LaYGe3 (lanthanum yttrium germanide) (Cmcm); r²SCAN; unscreened plasma energy of free electrons 3.03 eV; least unscreened plasma energy over polarisations 2.52 eV; lowest plasmon 14.24 eV; plasmonic quality −ε1/ε2 at 633 nm 0.12; sunlight absorbed by an opaque piece 45 %; daylight through a 10 nm film 29 %
LaIn3Te4 (lanthanum indium telluride) (R-3m); r2SCAN+rVV10; unscreened plasma energy of free electrons 1.57 eV; least unscreened plasma energy over polarisations 0.71 eV; lowest plasmon 13.59 eV; sunlight absorbed by an opaque piece 58 %; daylight through a 10 nm film 31 %; width of hyperbolic range 0.00 eV
ScZrN2 (scandium zirconium nitride) (R-3m); r²SCAN; unscreened plasma energy of free electrons 6.55 eV; least unscreened plasma energy over polarisations 6.32 eV; lowest plasmon 2.38 eV; width of clear window above plasmon 0.38 eV; plasmonic quality −ε1/ε2 at 633 nm 4.1; sunlight absorbed by an opaque piece 30 %
Hf-Pd-Ag compound Hf8Pd3Ag (P4/mmm); r²SCAN; unscreened plasma energy of free electrons 3.89 eV; least unscreened plasma energy over polarisations 2.83 eV; lowest plasmon 13.27 eV; sunlight absorbed by an opaque piece 42 %; daylight through a 10 nm film 20 %; width of hyperbolic range 0.00 eV
Lu-Ni-Ga compound LuNiGa4 (Cmcm); r²SCAN; unscreened plasma energy of free electrons 4.90 eV; least unscreened plasma energy over polarisations 3.66 eV; lowest plasmon 14.84 eV; plasmonic quality −ε1/ε2 at 633 nm 0.10; sunlight absorbed by an opaque piece 35 %; daylight through a 10 nm film 15 %
Ti3Rh2Zn (P-3m1); r²SCAN; unscreened plasma energy of free electrons 4.12 eV; least unscreened plasma energy over polarisations 3.72 eV; lowest plasmon 14.67 eV; plasmonic quality −ε1/ε2 at 633 nm 0.18; sunlight absorbed by an opaque piece 40 %; daylight through a 10 nm film 28 %
Ba-Sr-Pd compound BaSrPd4 (F-43m); r²SCAN; unscreened plasma energy of free electrons 2.38 eV; lowest plasmon 7.92 eV; sunlight absorbed by an opaque piece 49 %; daylight through a 10 nm film 22 %; mean interband ε2 from 800 to 2500 nm 21
Mg-Zr-Zn-Ga compound MgZrZnGa (Pmmm); r²SCAN; unscreened plasma energy of free electrons 4.72 eV; least unscreened plasma energy over polarisations 4.16 eV; lowest plasmon 14.79 eV; sunlight absorbed by an opaque piece 47 %; daylight through a 10 nm film 26 %; width of hyperbolic range 0.00 eV
Ba6AsSe2Cl3 (C2/m); r2SCAN+rVV10; unscreened plasma energy of free electrons 3.28 eV; lowest plasmon 1.50 eV; width of clear window above plasmon 0.76 eV; sunlight absorbed by an opaque piece 65 %; daylight through a 10 nm film 88 %; width of hyperbolic range 0.00 eV
GdMgNi4 (F-43m); r²SCAN; unscreened plasma energy of free electrons 3.46 eV; lowest plasmon 8.69 eV; plasmonic quality −ε1/ε2 at 633 nm 0.55; sunlight absorbed by an opaque piece 38 %; daylight through a 10 nm film 29 %; mean interband ε2 from 800 to 2500 nm 49
Sr-Mg-Cu compound SrMgCu (C2/m); r²SCAN; unscreened plasma energy of free electrons 4.12 eV; least unscreened plasma energy over polarisations 3.16 eV; lowest plasmon 8.78 eV; plasmonic quality −ε1/ε2 at 633 nm 1.1; sunlight absorbed by an opaque piece 30 %; daylight through a 10 nm film 44 %
CaLaRh2N2 (P-4m2); r²SCAN; unscreened plasma energy of free electrons 4.73 eV; least unscreened plasma energy over polarisations 0.96 eV; lowest plasmon 12.28 eV; sunlight absorbed by an opaque piece 44 %; daylight through a 10 nm film 33 %; width of hyperbolic range 0.10 eV
Co-Cu-Zn-Ga compound CoCuZnGa (P4mm); r²SCAN; unscreened plasma energy of free electrons 5.24 eV; lowest plasmon 15.03 eV; plasmonic quality −ε1/ε2 at 633 nm 0.32; sunlight absorbed by an opaque piece 40 %; daylight through a 10 nm film 31 %; mean interband ε2 from 800 to 2500 nm 26
CaAg4Sn12 (Im-3); r²SCAN; unscreened plasma energy of free electrons 3.08 eV; lowest plasmon 12.34 eV; plasmonic quality −ε1/ε2 at 633 nm 0.86; sunlight absorbed by an opaque piece 27 %; daylight through a 10 nm film 18 %; mean interband ε2 from 800 to 2500 nm 77
HoCuSi (holmium copper silicide) (P63/mmc); r²SCAN; unscreened plasma energy of free electrons 2.98 eV; least unscreened plasma energy over polarisations 2.18 eV; lowest plasmon 15.41 eV; plasmonic quality −ε1/ε2 at 633 nm 0.57; sunlight absorbed by an opaque piece 45 %; daylight through a 10 nm film 41 %
V-Mo-Al compound V4MoAl (P4/mmm); r²SCAN; unscreened plasma energy of free electrons 3.58 eV; least unscreened plasma energy over polarisations 2.19 eV; lowest plasmon 15.81 eV; plasmonic quality −ε1/ε2 at 633 nm 0.17; sunlight absorbed by an opaque piece 39 %; daylight through a 10 nm film 18 %